DFT results

Formula, Symmetry, Case, Functional, Remark, Smallest direct energy gap from single-shot GW with r²SCAN orbitals and eigenvalues [eV], Minimum direct gap minus fundamental gap from G0W0 on top of r2SCAN [eV]
Ba6In4NOClF24, Pm, start: r²SCAN, G₀W₀@r²SCAN, -, 4.14, 0.17
Na2Se2O7, P-1, -, G₀W₀@r²SCAN, -, 7.15, 0.05
K5Ag4TbCu4F32, P4, start: r²SCAN, G₀W₀@r²SCAN, 4f levels left out, 5.44, 0.01
CsSc3In3(NO2)F20, P-1, start: r²SCAN, G₀W₀@r²SCAN, -, 8.61, 0.04
Ta4Pt5Ge5, I-4, start: r²SCAN, G₀W₀@r²SCAN, -, 1.73, 0.32
Sc3In3(NO3)2F16, P-1, start: r²SCAN, G₀W₀@r²SCAN, -, 8.06, 0.07
K3Si3N5, P-1, -, G₀W₀@r²SCAN, -, 4.48, 0.05
Al17O21N3, P1, -, G₀W₀@r²SCAN, -, 7.29, 0.02
Ti2GeO6, Ibam, -, G₀W₀@r²SCAN, -, 6.69, 0.00
Rb2K4CdP2Te, R-3m, start: r²SCAN, G₀W₀@r²SCAN, -, 2.23, 0.05
LiNO3, P6322, -, G₀W₀@r²SCAN, -, 7.29, 0.86
NaLiLu2(NO3)8, P1, -, G₀W₀@r²SCAN, -, 7.45, 0.00